DFT results

Pd6Zn5 (Immm) by r2SCAN => unscreened plasma energy of free electrons 5.34 eV, least unscreened plasma energy over polarisations 5.12 eV, plasmonic quality −ε1/ε2 at 633 nm 0.42, sunlight absorbed by an opaque piece 36 %, daylight through a 10 nm film 30 %, width of hyperbolic range 0.00 eV